DFT results

| compound | space group | case | functional | remark | result |
|---|---|---|---|---|---|
| second transition state in the aqueous cleavage of the Si-O bond of Si(CH3)(OH)2-OSi(OH)3 (a cluster model of a low-k organosilicate) by HF with H3PO4 | - | 3 further explicit waters, etchant at 1 mol/L, its parts already together, associative path; at this point: Si-O breaks and H transfer | ωB97M-V/SMD//B3LYP-D4 | - | Si-O WBO (bond to leaving group) 0.38; IAO atomic charge at the Si centre 1.84 e; IAO charge on the leaving O -0.92 e |
| HZO | Pc, No. 7 | Mg–Ta complex (Mg_Hf–Ta_Hf), polar orthorhombic phase, Hf and Zr in alternate (001) planes, charge 0, spin 1/2, about C1 symmetry, nucleus: O with 1 Hf at 2.06 Å and 2 Zr at 2.06 to 2.17 Å, 2.82 Å from the atom with the most spin | HSE | - | smallest-magnitude principal value of the ¹⁷O hyperfine tensor -1.30 MHz; ¹⁷O A-tensor eigenvalue of intermediate magnitude -1.42 MHz; ¹⁷O A-tensor eigenvalue of largest magnitude -12.6 MHz; core-polarization contribution to the ¹⁷O isotropic hyperfine coupling constant 2.86 MHz |
| monoclinic hafnium dioxide | - | substitutional Os impurity at the Hf site (Os_Hf), charge 0, spin 1, about C1 symmetry, nucleus: O with 1 Os at 1.94 Å and 2 Hf at 2.06 to 2.17 Å, 1.94 Å from the atom with the most spin | r2SCAN on HSE06 geometries | in a test radical the isotropic part was over 25% off the all-electron value | isotropic ¹⁷O hyperfine constant A_iso -8.69 MHz; electron–nuclear dipolar coupling constant T for ¹⁷O (A∥ = A_iso + 2T) -5.09 MHz |
| amorphous In-Zn oxide (In:Zn = 2:1) | - | Zn atom (bonded to 4 O; 3.87 Å from the defect) at an O vacancy holding two H (charge 0; as two H on metals; the missing O was bonded to 4 In; nearest metals In at 2.1 Å, In at 2.3 Å, In at 2.4 Å, In at 2.8 Å and Zn at 3.7 Å) | r²SCAN | not checked against measurements; a learned potential made the glass; with the core hole its sign may differ | initial-state ΔBE(Zn 1s) vs. the Zn mean in the defect-free film 0.21 eV; Zn 1s binding energy shift in the initial-state approximation, relative to the same atom without the defect 0.01 eV |
| α-cristobalite SiO2(101) surface with 4.9 single silanol groups per nm² | - | band of the O-H stretch of weakly hydrogen-bonded OH bonded to Si (the lower in wavenumber of 2 such; one mode per cell) at the reacting site before the step O-H* + Ir(EtCp)(cod) → O-Ir(cod)* + EtCpH (cod = 1,5-cyclooctadiene), 1.6 nm² surface cell | GGA-PBEsol | not checked against measurements; rough, from few k-points | total in-plane IR intensity per cell (both components added) 540 km/mol |
| gaseous Ti(SiH3)(NMe2)3⁻ | - | doublet, anion of: tris(dimethylamido)(silyl)titanium | ωB97X-D3(BJ) | - | Ti–Si interatomic distance 2.665 Å; center-to-ligand d_min(Ti–N) 1.957 Å; largest Ti–N separation between centre and ligand 1.974 Å; N-Ti-N bond angle (min.) 109 °; largest angle subtended at Ti by two N atoms 111 °; min ∠N-Ti-Si 107 ° |
| tetragonal (P42/nmc) phase of Hf0.5Zr0.5O2 doped with Ba on 3.12% of cation sites, with 1.56% of the O sites vacant for charge compensation | - | 0% biaxial strain relative to the polar phase's (001) plane, lowest-energy orientation for this phase, one Zr16Hf15BaO63 SQS cell | r2SCAN+rVV10 | this method missed its lab check; the tetragonal cell is distorted, and is tetragonal only on average | ΔE vs. polar Pca21 film 60.3 meV per formula unit |
| Co in place of an interfacial Sc atom in the Al3Sc(111)/Ti(0001) coincidence cell | - | Sc site, d = 3.6 Å from interface, 0.87 nm²/solute atom, surface cells 1:4, twist θ = 0°, ε(Ti) = -1.6% and -1.6% | r²SCAN | not checked against measurements; an idealized interface, with no sites tried inside the Ti | ΔE_seg from a substitutional site in bulk Al3Sc (negative = attractive) 0.01 eV |
| In on P's site near the interface of Al2O3 on In-terminated InP(001) | - | 4.7 Å into the InP from interface 2, the lower cation-terminated (001) face of InP against Al2O3, at a site bonded to 4 In | HSE | one site in one model; this method missed its lab check | isotropic HFCC (115In) of the atom with the largest spin population, charge state -1 -80.8 MHz |
| amorphous indium gallium oxide with an atomic In:Ga ratio of 1:5 | - | O atom (bonded to 3 Ga; 3.74 Å from the defect) at an O vacancy with one H 2.8 Å away (charge -1; as H on metal; the missing O was bonded to 3 Ga; the metals nearest to the vacant site are Ga at 1.5 Å, Ga at 1.7 Å, Ga at 2.2 Å, Ga at 3.2 Å and Ga at 3.3 Å) | HSE06 on r2SCAN geometries | such values missed their lab check; a learned potential made the glass; metals trap two of the electrons, and in HSE06 such forms are almost never as stable as charge +1; the sign means little, as η is near 1 | NQCC C_Q for ¹⁷O -1.95 MHz |
| a Ga dangling bond (backed by three N) near the interface of SiO2 on the polar faces of Al0.25Ga0.75N | - | 0.6 Å into the Al0.25Ga0.75N from interface 1, the metal face, (0001), of Al0.25Ga0.75N against SiO2, total charge 0, reaction: among the atoms of Ga-H + NH3, a step that breaks Ga-H, Ga-O and N-H and forms Al-N, Al-H, Ga-O and H-H | HISS | one path at one site in one model; the H2 is bound to the site; not checked against measurements | energy of the reaction's starting structure, taking the isolated uncharged passivated site plus NH3 in vacuum as zero -1.87 eV; final-state energy relative to the isolated neutral passivated site and gas-phase NH3 -0.48 eV |
| gas-phase proton-transfer reaction SiHCl(OH)2 + H2O → SiH(OH)3 + HCl | - | - | ωB97X-D3(BJ) | - | molar reaction entropy Δ_rS at T = 298 K and p = 1 bar -7.4 J/(mol K); ZPE contribution to the enthalpy of reaction -5.0 kJ mol⁻¹ |
| Y2O3 in the amorphous state | - | reaction Y-O + HBr → Y-Br + H-O of one molecule with one Y-O bond, one scissile bond of 2.2 Å picked for a low-energy TS, attacked Y centre bearing 6 O, departing O bearing 4 Y at 92°, 113° and 136° to the scissile bond | PBE0-D3(BJ) on r2SCAN+rVV10 geometries | the same calculation in r2SCAN+rVV10 missed its lab check on reaction energies; a learned potential made the glass; other bonds change too; the search is unsure in glasses with a metal; the molecule falls apart with no barrier; includes a lasting rearrangement of the glass | energy change on reaction, starting from the free gas and the gas-free glass (negative when favoured) -1.34 eV |
| amorphous gallium zinc oxide with an atomic Ga:Zn ratio of 1:5 | - | Ga atom (with a share of the trapped electrons; neighbours O at 1.89, 1.90 and 1.91 Å; nearest metal Zn at 2.59 Å; 1.6 Å from the defect) at an O vacancy with one H 2.5 Å away (charge -1; as H on metal; the missing O was bonded to 1 Ga and 3 Zn; the metals nearest to the vacant site are Ga at 1.6 Å, Zn at 1.6 Å, Zn at 1.7 Å, Zn at 2.5 Å and Ga at 3.2 Å) | HSE06 on r2SCAN geometries | such values missed their lab check; a learned potential made the glass; metals trap two of the electrons, and in HSE06 such forms are almost never as stable as charge +1 | ⁷¹Ga quadrupole coupling constant (C_Q) -20.7 MHz; EFG tensor asymmetry 0.55 |
| isolated Na atom adsorbed on the basal plane of single-layer 1T-SnS2 | - | - | r2SCAN+rVV10 | may depend on the cell and k-mesh | shortest distance to an S atom at the most stable adsorption site 2.77 Å; adatom z coordinate at its ground-state site, with the clean surface's topmost atom at z = 0 1.82 Å; Bader charge at the lowest-energy site 0.90 e; adatom local spin magnetic moment, magnitude, by Hirshfeld analysis at the energetically most favourable site 0.00 μ_B |
| A1 (fcc) Ag as an ideal crystal | - | uniaxial tensile strain perpendicular to (111) at 0 K, no Poisson contraction or shear, minimal cell precluding slip, positive in tension | RPBE | - | normal stress σ at a strain of 0% -0.1 GPa; normal stress σ at a strain of 3% 3.0 GPa; normal stress σ at a strain of 6% 5.4 GPa; normal stress σ at a strain of 9% 7.1 GPa; normal stress σ at a strain of 12% 8.3 GPa; normal stress σ at a strain of 15% 9.0 GPa |
| H2O2 adsorbed on Mo(110) precovered with 2.3 (EtCp) per nm² | - | 1.75 nm² cell | rev-vdW-DF2 | an adsorbed state may be short-lived | maximum O-H bond length within the adsorbate 1.01 Å; oxygen–oxygen bond length in the adsorbate 1.47 Å |
| silicon carbide | P63mc, No. 186 | C on Si's site at the Si core of the basal 90° Shockley partial, 4H polytype, Burgers vector 1/3⟨1-100⟩, line along ⟨11-20⟩, glide plane (0001), core structure: glide set, with the double-period reconstruction, one defect per 12.3 Å of line | HSE06 on r2SCAN geometries | not checked against measurements | stable q (core site, E_F − E_V = E_g/2) 0.00 e; stable q (bulk site, E_F − E_V = E_g/2) 0.00 e; Fermi level above the bulk VBM at which the defect at the core changes between charge states +2 and 0 0.93 eV |
| gallium(III) nitride | - | Cd–Zn complex (Cd_Ga–Zn_Ga), charge -1, spin 1/2, about C1 symmetry, nucleus: Ga with 4 N at 1.92 to 1.96 Å, 3.54 Å from the atom with the most spin | PBEsol on HSE06 geometries | - | C_Q(⁶⁹Ga) -8.95 MHz; spin-up minus spin-down electron count in the atom's Voronoi cell -0.001 electrons |
| amorphous multicomponent oxide with In, Ga and Zn cations in a mole ratio of 5:1:6 | - | O atom (bonded to 2 In and 2 Zn; 2.80 Å from the defect) at an O vacancy with one H 2.7 Å away (charge -1; as H on metal; the missing O was bonded to 1 In and 3 Zn; the metals nearest to the vacant site are Zn at 1.6 Å, Zn at 1.8 Å, In at 2.0 Å, Zn at 2.2 Å and Zn at 3.1 Å) | r²SCAN | not checked against measurements; a learned potential made the glass; it may ionize in a larger cell; metals trap two of the electrons, and in HSE06 such forms are almost never as stable as charge +1; without the cell's charged background, about 0.2 eV higher per unit of positive charge; with the core hole its sign may differ | initial-state ΔBE(O 1s) vs. the O mean in the defect-free film 0.05 eV; O 1s binding energy shift in the initial-state approximation, relative to the same atom without the defect 0.41 eV |
| AlI3 adsorbed on Al/Ni-terminated NiAl(110) precovered with 1.2 iPr-amd per nm² | - | 1.64 nm² cell, iPr-amd: N,N'-diisopropylacetamidinate | optB88-vdW//rev-vdW-DF2 | the same calculation in rev-vdW-DF2 missed its lab check on clean surfaces; a bond is so stretched that an adsorbate may be little more than its pieces; an adsorbed state may be short-lived; it may split as it lands; the clean surface's cell may differ in width | coverage-induced change in adsorption energy from the clean surface (positive if weaker) 0.25 eV |
| excess bromine atom in a-TaN | - | mean over sampled cells, zero-point vibrations neglected | PBEsol on rescaled r2SCAN geometries | not checked against measurements; a saddle's energy may be too low, if the glass itself settled; a cell of the glass isn't fully settled; the settled glass's own saddles weren't calculated, which makes the barrier unsure; for H in metallic glasses such barriers are mostly above the measured ones; a learned potential made the glass | energy barrier to permeation per permeating atom measured from gas-phase Br2 5.00 eV |
| carbon | Fd-3m, No. 227 | NV center (N_C–V_C), almost C_3v-symmetric defect with charge -2 | r²SCAN | - | mean N–C distance (defect N to 3 C neighbours) 1.471 Å; total magnetic moment (spin contribution) 1 μ_B |
| wurtzite AlN | P63mc | Ca on Al's site, charge +1, spin 1, about Cs symmetry, nucleus: Al with 4 N at 1.87 to 1.90 Å, 4.54 Å from the atom with the most spin, mean of 2 alike | r2SCAN on HSE06 geometries | the isotropic part lacks core polarization | isotropic hyperfine parameter a for ²⁷Al 1.31 MHz; axial part b of the aluminum-27 hyperfine interaction (A∥ = A_iso + 2b) 0.85 MHz |